Simulation summary

formula, space group, theory, bulk modulus B0 [GPa]
InWRh2, P4/mmm, r²SCAN, 221
NaYCr2O8, I-4m2, r²SCAN, 86